formula  theory  Si-L bond length in the reactant (L = leaving ligand, bound through Ge) [angstrom]  cumulative Wiberg-Mayer bond order of the leaving ligand to the remaining fragment  compliance-based force constant of the bond that breaks [N/m]  net charge on the dissociating ligand in the undissociated reactant from Bader analysis [e]  electronic bond dissociation energy without fragment relaxation [kJ mol⁻¹]
gas-phase reaction Si(GeH3)(OMe)3 → Si(OMe)3 + GeH3  PBE0-D3(BJ)  2.366  0.87  166  -0.17  326
gas-phase reaction SiMe3(GeH3) → SiMe3 + GeH3  PBE0-D3(BJ)  2.378  0.93  158  -0.40  319